{"compound": "hexagonal LaH3O3", "method": "r2SCAN+D3(BJ)+SOC", "mean atomic volume [Å^3/atom]": 10.0}
{"compound": "tetragonal Pd3Pt4Ru", "space_group": "I4/mmm", "system": "(100) slab, 5.8-Å-thick slab", "method": "r2SCAN", "WF [eV]": 5.30}
{"compound": "cubic BiSnIn", "space_group": "F-43m", "method": "HSE06", "D(E) averaged from about 0.2 eV below to about 0.2 eV above E_F [states/eV per atom]": 0.288, "mean Fermi speed [10⁵ m/s]": 7.589}
{"compound": "rhombohedral AuNb2C", "space_group": "R-3m", "system": "cadmium-on-gold substitution, 1 in every 7 substituted", "method": "r2SCAN+D3(BJ)-ATM", "ΔE_sub [eV]": 0.40}
{"compound": "monoclinic SrHOI", "space_group": "C2/m", "method": "vdW-DF-cx", "modulus of rigidity (Hill average) [GPa]": 7.37, "modulus of elasticity (Hill average) [GPa]": 20.14, "VRH Poisson's ratio": 0.366}
{"compound": "monoclinic Pt3V2S3Se7", "space_group": "Cm", "system": "2D form, 2L", "method": "r2SCAN+D3(BJ)", "calculated band-gap energy [eV]": 0.27}
{"compound": "hexagonal close-packed aluminum", "system": "substitutional platinum impurity, 1 in every 36 substituted", "method": "r2SCAN", "length of lattice vector a [Å]": 2.796, "lattice parameter c [Å]": 4.677, "average distance from the dopant site to its 12 nearest neighbors [Å]": 2.792, "relative change in mean atomic volume [%]": -0.897}
{"compound": "monoclinic GaIn2As3", "space_group": "P21", "system": "neutral interstitial arsenic, 24-atom host supercell", "method": "PBEsol", "remark": "doubtful", "net magnetic moment of the simulation cell (spin only) [Bohr magnetons]": 0.222, "maximum spin magnetic moment on a single atom [Bohr magnetons]": 0.034}
{"compound": "alpha-PbO2", "space_group": "Pbcn", "system": "Sc substituting for Pb, 1 in 8", "method": "rVV10", "net magnetic moment of the simulation cell (spin only) [Bohr magnetons]": 1.025, "maximum spin magnetic moment on a single atom [Bohr magnetons]": 0.369}
{"compound": "triclinic Al9InSb10", "space_group": "P1", "system": "titanium-on-aluminum substitution (site 9 of 9), 1 in every 18 substituted", "method": "r2SCAN", "ΔE_sub [eV]": 0.90}
{"compound": "Cs2Pt3Te4", "space_group": "Fmmm", "method": "PBEsol", "calculated band-gap energy [eV]": 0.93}
{"compound": "hexagonal Y2CN2O2", "space_group": "P63/mmc", "system": "silicon-on-carbon substitution, 1 in every 6 substituted", "method": "r2SCAN", "length of lattice vector a [Å]": 3.709, "lattice parameter c [Å]": 16.64, "average distance from the dopant site to its 2 nearest neighbors [Å]": 1.572, "relative change in mean atomic volume [%]": 1.792}
{"compound": "TaMo3Se7Te", "space_group": "P3m1", "system": "neutral Mo vacancy (site 1 of 3), 36-atom cell", "method": "rVV10", "D(E) averaged from about 0.4 eV below to about 0.4 eV above E_F [states/eV per atom]": 0.426}
{"compound": "Ba2ZnO3", "space_group": "C2/c", "system": "S substituting for O (site 3 of 4), 1 in 12", "method": "r2SCAN0", "calculated widest band gap in the vicinity of the Fermi level [eV]": 5.269, "calculated occupied-unoccupied gap [eV]": 5.269}
{"compound": "tetragonal cadmium indate (CdIn2O4)", "space_group": "I41/amd", "system": "sodium-on-cadmium substitution, 1 in every 4 substituted", "method": "vdW-DF-cx", "calculated widest band gap in the vicinity of the Fermi level [eV]": 1.246, "calculated occupied-unoccupied gap [eV]": 0.000}
{"compound": "trigonal ZrHf2S3Se3", "space_group": "P31m", "system": "2D form, 1 monolayer", "method": "HSEsol+SOC", "calculated E_g (direct) [eV]": 2.070, "harmonic mean of the directional hole effective masses [m_0]": 0.201}